Calculated properties

According to r2SCAN+rVV10, Sb4Si3O12 (space group I-43d) has a mean atomic volume of 14.0 Å^3/atom.
According to r2SCAN, PbMgTeO6 (space group P321) has a mean atomic volume of 12.2 Å^3/atom.
According to r2SCAN+D4, YAlI2Br4 (space group P-1) has a mean atomic volume of 38.0 Å^3/atom.
At the r2SCAN level, Mo3N3H (space group P321) shows a mean atomic volume of 9.6 Å^3/atom.